First-principles data

monoclinic Pd₂Cu₄Ag [Cm, monoclinic]
functional: r2SCAN
average nearest-neighbor distance around Ag (CN = 12): 2.693 Å
average nearest-neighbor distance around Cu (CN = 12): 2.661 Å